Calculated properties

We ran r²SCAN on AgRuZn (space group No. 129) and found that its unscreened plasma energy of free electrons is 5.05 eV, its least unscreened plasma energy over polarisations is 2.85 eV, its lowest plasmon is 11.53 eV, its plasmonic quality −ε1/ε2 at 633 nm is 0.44, its sunlight absorbed by an opaque piece is 34 % and its daylight through a 10 nm film is 17 %.